First-principles data

[MACE-MPA-0+D3(BJ) (machine-learned potential)] IrSeBr [No. 59], pressurized to 3 GPa: mean atomic volume = 21.7 Å³/atom
[r²SCAN] AuInSn [R3m]: mean atomic volume = 24.4 Å³/atom
[r²SCAN] SbGa3S4Te2 [No. 8]: mean atomic volume = 28.0 Å³/atom
[GGA-PBEsol] YCoIn5 [No. 123], uniaxial strain ∥ [001]: +2.4%: mean atomic volume = 21.6 Å³/atom